rev-vdW-DF2 gives the transition state for diffusion of H into the N-terminated ε-TaN(10-11) surface (the most weakly bound atom of an adsorbed layer of 9.5 H atoms/nm² (8 per cell), with the others left on the surface, between its most stable site up to 2.15 Å deep and that 2.15 to 4.3 Å deep) a lower transverse-mode frequency of hydrogen in the rigid-lattice approximation of 932 1/cm and a wavenumber ν̃ of the higher of two localised H modes across the path in a static lattice of 2244 1/cm. r2SCAN predicts that an additional H atom in a-TaC (in one cell, at the most stable site, with nearby atoms Ta 2.04, Ta 2.08, Ta 2.22, Ta 2.48 Å away) (remark: a learned potential made the glass) has a H vib. freq. (lowest of 3, fixed host) of 662 1/cm, a frequency of the second-lowest of the three hydrogen vibrational modes with the host held fixed of 1060 1/cm and a wavenumber of the highest of three localised hydrogen modes in a rigid host of 1121 1/cm.